DFT results

transition state of the gas-phase ligand exchange MoO2(acac)2 + BH3 → MoH(O)2(acac) + BH2OC(CH3)(CHC(CH3)(O)), singlet path, step 1 of 2; acac: acetylacetonate by ωB97X-V => magnitude of the imaginary vibrational frequency 145 cm^-1, Mo–B distance for the extra bond between the two reactants 2.81 Å, MBO of the extra Mo–B bond between the two reactants 0.14, total Hirshfeld charge of the reactant 1 fragment 0.29 e
luzonite Ga0.75Al0.25As, nickel incorporated on the gallium sublattice (Ni_Ga), ordered phase of the alloy by r2SCAN with HSE06 band edges (remark: less sure for a partly filled d or f shell; this method missed its lab check) => transition level ε(0/-) measured from the VBM 0.56 eV, transition level ε(0/-) measured down from the CBM 1.11 eV